Formula; Symmetry; Theory; Theoretical band gap [eV]
ZrTaNb2N4; P3m1; PBEsol; 0.00